Calculated properties

Calculations on gaseous RuHF3 (name: trifluorohydridoruthenium) with CCSD(T)//ωB97X-D3(BJ) (remark: not checked against measurements) yield an anion VDE of 4.09 eV. Calculations on gaseous B(SiH3) (name: (silyl)boron) with ωB97M-V//ωB97X-D3(BJ) (remark: not checked against measurements) yield an anion VDE of 1.06 eV.